Computed values

- 4-atom magnesium nucleus on the surface of monolayer WSe₂, most stable of the structures adsorbed flat: r²SCAN+rVV10 minimum Mg-Mg interatomic distance in the cluster 3.10 Å, nearest-neighbor distance to a surface Se atom 2.98 Å, cluster charge by Bader (QTAIM) partitioning 1.92 e, net Hirshfeld spin moment of the cluster 0.0 μ_B, cluster adhesion energy referenced to the unrelaxed gas-phase cluster in its supported shape (positive means bound) 1.71 eV
- a 4-atom Mg cluster on bare TiN(111), ending in Ti, lowest flat-lying form: DFT (PBEsol) (remark: the slab's magnetism may be an artefact) minimum Mg-Mg interatomic distance in the cluster 3.16 Å, nearest-neighbor distance to a surface Ti atom 2.83 Å, net Hirshfeld spin moment of the cluster 0.0 μ_B, cluster adhesion energy referenced to the unrelaxed gas-phase cluster in its supported shape (positive means bound) 7.85 eV
- a 4-atom Mg cluster on bare α-Al2O3(0001), lowest heaped or upright form: r²SCAN+rVV10 minimum Mg-Mg interatomic distance in the cluster 2.93 Å, nearest-neighbor distance to a surface O atom 1.98 Å, net Hirshfeld spin moment of the cluster 0.3 μ_B, cluster adhesion energy referenced to the unrelaxed gas-phase cluster in its supported shape (positive means bound) 6.60 eV
- magnesium cluster (n = 5) on a bare TaN(100) substrate in the distorted cubic phase, energetically preferred 3D or upright adsorption geometry: DFT (PBEsol) (remark: a soft, vacancy-free slab, unlike the real crystal) minimum Mg-Mg interatomic distance in the cluster 3.02 Å, nearest-neighbor distance to a surface N atom 2.17 Å, net Hirshfeld spin moment of the cluster 0.0 μ_B, cluster adhesion energy referenced to the unrelaxed gas-phase cluster in its supported shape (positive means bound) 6.01 eV
- Mg_6 cluster adsorbed on W(110), energetically preferred 3D or upright adsorption geometry: r²SCAN+rVV10 minimum Mg-Mg interatomic distance in the cluster 2.91 Å, nearest-neighbor distance to a surface W atom 2.80 Å, cluster charge by Bader (QTAIM) partitioning 5.41 e, net Hirshfeld spin moment of the cluster 0.0 μ_B, cluster adhesion energy referenced to the unrelaxed gas-phase cluster in its supported shape (positive means bound) 11.02 eV